Calculated properties

Task: estimate the HSE06 ΔSCF on r²SCAN+rVV10 geometries result for a C atom (in C5H9O2; bonded to 3 H and C; one of 3 alike) of reacted tBuCOOH (split into C5H9O2 (on Si) and H (on O)) on dehydrated amorphous SiO2 with strained, exposed Si sites and 1.4 free OH/nm² (coverage 0.69 per nm²) (remark: not checked against measurements; one small patch, and a learned potential made the glass; the surface is metastable, as it has a lower form; other products may be lower).
Answer: core-level C 1s binding-energy shift (relative to C bonded to 3 H and C in gaseous tBuCOOH) 0.03 eV